Within r2SCAN+rVV10, Li2OsBr6 in P-31m is found to have a formation energy from the elements of -0.9 eV/atom.

orthorhombic IrNi₂Nb in Cmcm was studied in r2SCAN meta-GGA, where its formation energy from the elements equals -0.4 eV/atom.

tetragonal Pd₃MgLa₂P₄ in P4̄m2 was studied in r2SCAN meta-GGA, where its formation energy from the elements equals -1.1 eV/atom.

Within r2SCAN meta-GGA, monoclinic FeHf₂Ge₂ in C2/m is found to have a formation energy from the elements of -0.6 eV/atom.

Within r2SCAN meta-GGA, orthorhombic Fe₂YAsN in Cmcm is found to have a formation energy from the elements of -0.8 eV/atom.

monoclinic Np₂FrF₈ in C2/m was studied in r2SCAN+U, where its formation energy from the elements equals -3.9 eV/atom.

Within r2SCAN meta-GGA, tetragonal Pt₃Mn₂Mg in P4/mmm is found to have a formation energy from the elements of -0.8 eV/atom.

Within r2SCAN meta-GGA, BaAl2 in Fd-3m is found to have a formation energy from the elements of -0.2 eV/atom.

Within r2SCAN meta-GGA, monoclinic GaFe₂CrN in C2/m is found to have a formation energy from the elements of -0.2 eV/atom.

Within r2SCAN+rVV10, BaCaMgTe3 in Cmcm is found to have a formation energy from the elements of -1.7 eV/atom.

orthorhombic InMn₅Ti₆ in Immm was studied in r2SCAN meta-GGA, where its formation energy from the elements equals -0.1 eV/atom.

Within r2SCAN meta-GGA, cubic palladium diantimonide in Pa3̄ is found to have a formation energy from the elements of -0.3 eV/atom.

monoclinic PaScTe₄ in C2/m was studied in r2SCAN+rVV10, where its formation energy from the elements equals -1.1 eV/atom.

Within r2SCAN meta-GGA, hexagonal AuHf₂C in P6₃/mmc is found to have a formation energy from the elements of -0.8 eV/atom.

monoclinic CeKSiSe₄ in P2₁ was studied in r2SCAN+rVV10, where its formation energy from the elements equals -1.4 eV/atom.

Within r2SCAN meta-GGA, monoclinic Sn₆Au₂Ag in C2/m is found to have a formation energy from the elements of 0.0 eV/atom.

Within r2SCAN+U+rVV10, rhombohedral MnCdNa₂Br₆ in R3 is found to have a formation energy from the elements of -1.4 eV/atom.

tetragonal PaRbSeS₂ in P4/mmm was studied in r2SCAN+rVV10, where its formation energy from the elements equals -1.7 eV/atom.

Within r2SCAN+rVV10, rhombohedral ZrHo₃K₃S₈ in R3̄m is found to have a formation energy from the elements of -2.1 eV/atom.

Within r2SCAN meta-GGA, tetragonal Ga₁₂PdLa₂ in P4/nbm is found to have a formation energy from the elements of -0.5 eV/atom.

tetragonal RhCoLaGe₂ in I4̄m2 was studied in r2SCAN meta-GGA, where its formation energy from the elements equals -0.7 eV/atom.

cubic Pa₃ThK₄O₁₂ in Im3̄m was studied in r2SCAN meta-GGA, where its formation energy from the elements equals -3.2 eV/atom.

rhombohedral LiNaGe₂Cl₆ in R3 was studied in r2SCAN+rVV10, where its formation energy from the elements equals -1.4 eV/atom.

LaAuZn2Ga in Imm2 was studied in r2SCAN meta-GGA, where its formation energy from the elements equals -0.6 eV/atom.